Calculated properties

Crystal, Space group, Functional, Result, observed
CaSbO2I, I4mm, hybrid DFT (HSE06), computed minimum direct band gap 2.99 eV, -
Y2SiO4Se, Pbcm, hybrid DFT (HSE06), computed minimum direct band gap 3.64 eV; crystallographic density D_x 5.17 g/cm^3; energy above the convex hull of competing phases 8 meV/atom, "density 5.187 g/cm³ (orthorhombic, calculated from X-ray cell)"